Simulation summary

KCmPd6 [Fm-3m]
functional: DFT (r2SCAN)
volume: 17.8 Å³/atom

CuTl3Te2 [Pmn21]
functional: r2SCAN+rVV10
formation energy: -0.20 eV/atom